CuAu-ordered GaAlAs2 (P-4m2), interstitial Mo, an ordered alloy by DFT-r2SCAN => closest molybdenum–gallium distance, charge state +2 2.63 Å, closest molybdenum–gallium distance, charge state +1 2.57 Å, closest molybdenum–gallium distance, charge state 0 2.52 Å